First-principles data

Formula	Space group	System	Functional	Remark	Electron effective mass [m_0]
monoclinic Pb5Ge3O8	Cm, monoclinic	at 1 GPa	LDA	-	0.48
orthorhombic Pb2Zn3S4Se	Imm2, orthorhombic	-	PBEsol	doubtful: the gap is so narrow that the bands may be inverted	1.33
P2Se3	-	nanosheet, -1% uniaxial strain in its plane, at right angles to a shortest lattice vector	PBE	doubtful: it relaxed to a cell whose proportions differ from the given one's by over 8%	1.22
BaCaZrTiO6	F-43m	-	PBE	-	0.62